Simulation summary

As measured, NH4MgPO4(H2O) (dittmarite, Pmn21) has a density of 2.19 g/cm³ (calculated X-ray density). When NH4MgPO4·H2O (Pc) (no spin) is calculated with r2SCAN+U+rVV10, the mass density is 2.24 g/cm3.

We ran PBEsol on half-Heusler YPtSb (100) and found that its E$_{surf}$ is 1.29 J/m².

When Ge$_{3}$Te$_{2}$S (P-3m1) is calculated with HSE06, the calculated smallest direct gap is 0.38 eV.

We ran PBEsol on B1 ThSe and found that its net magnetic moment μ is 0.00 μB per atom.

When InV$_{2}$O$_{6}$ (P-1) is calculated with r2SCAN, the modulus of rigidity (G) is 68 GPa and the tensile modulus is 175 GPa.

When Sc$_{3}$NiSi$_{3}$ (C2/m) is calculated with the RPA on the bulk modulus (on r2SCAN's orbitals), the random phase approximation (RPA) bulk modulus B is 120 GPa.

We ran r2SCAN on Li$_{4}$SrP$_{3}$ (I4/mmm) and found that its calculated bandgap is 0.00 eV.

When the (013) surface of TaCuAl (Amm2) is calculated with r2SCAN, the E$_{surf}$ is 2.37 J/m².